At the DFT (r2SCAN) level, Zr2Mo2Si (space group C2/m) shows a formation energy of -0.38 eV/atom.
At the r2SCAN+rVV10 level, Cr6SbSe5 (space group P-62m) shows a formation energy of -0.57 eV/atom.
According to DFT (r2SCAN), ScAlTiO5 (space group P2_1/c) has a formation energy of -3.36 eV/atom.
According to r2SCAN+rVV10, MnTi2Te4 (space group P-3m1) has a formation energy of -0.70 eV/atom.